formula	symmetry	case	method	remark	result
trigonal TaSi7C8	P3m1	-	PBE	-	electronic density of states near the Fermi level (within about 0.4 eV) 0.118 states/eV per atom
Ruddlesden-Popper Sr3Fe2O6	I4/mmm	-2.4% biaxial strain in the (110) plane	PBE	doubtful	electronic density of states near the Fermi level (within about 0.4 eV) 0.350 states/eV per atom; spin polarisation of the electronic states near the Fermi level -54.69 %
trigonal Zr2Pt3S2Se8	P-3m1	+3.6% uniaxial strain along [11-20]	optB88-vdW	-	electronic density of states near the Fermi level (within about 0.4 eV) 0.196 states/eV per atom
orthorhombic intermetallic Mg2La	Immm	-	r2SCAN	-	electronic density of states near the Fermi level (within about 0.4 eV) 0.775 states/eV per atom; ΔE relative to Cmcm -48.18 meV/atom
monoclinic Hf5N5O2	C2/m	-1.5% uniaxial strain along [010]	PBEsol	-	electronic density of states near the Fermi level (within about 0.4 eV) 0.112 states/eV per atom; E_strained − E_unstrained 4.325 meV/atom; uniaxial stress (+ tensile, − compressive) -8.063 GPa
orthorhombic intermetallic PtPd	Imma	-	WC	doubtful	electronic density of states near the Fermi level (within about 0.4 eV) 1.582 states/eV per atom
trigonal tungsten molybdenum rhenium sulfide W2MoReS8	P3m1	+1.6% biaxial strain in the (11-20) plane, other dimensions held	PBE+D3(BJ)	-	electronic density of states near the Fermi level (within about 0.4 eV) 0.257 states/eV per atom; E_strained − E_unstrained 3.436 meV/atom; direction-averaged in-plane stress σ_ip (positive for tension) 2.051 GPa
Zr3TaSe8	P2/m	-	PBE+D3(BJ)	doubtful: the average over energy may be far from the value at the Fermi level itself, and can even change the other way	electronic density of states near the Fermi level (within about 0.4 eV) 0.297 states/eV per atom